[DFT (PBEsol)] hexagonal MgCo6Si6 in No. 191: cell volume per atom = 11.6 Å³ per atom
[PET-OMat-S (machine-learned potential)] rhombohedral Al2NP in No. 166: cell volume per atom = 12.0 Å³ per atom